TaIr5 (Cmmm, No. 65)
functional: HSE06
lowest optical-branch frequency at the BZ center (negative for an imaginary mode): 116.2 cm^-1

Mg3HgTe4 (P-43m), +1.5% uniaxial strain along [001]
functional: PET-OMat-S (machine-learned potential)
lowest optical-branch frequency at the BZ center (negative for an imaginary mode): 30.21 cm^-1

ordered Si0.5Ge0.125Sn0.375 (Cm, No. 8), -1% uniaxial strain parallel to [100]
functional: PBEsol
lowest optical-branch frequency at the BZ center (negative for an imaginary mode): 49.38 cm^-1

ordered Ca3In0.5Ga0.5O (Fm-3m, No. 225), P = 2 GPa
functional: PBEsol
lowest optical-branch frequency at the BZ center (negative for an imaginary mode): 38.44 cm^-1